First-principles data

Y₂Ir₃Ga [P6₃/mmc], (10-10) slab, 14.2 Å film by HSE06 → theoretical band-gap energy 0.0 eV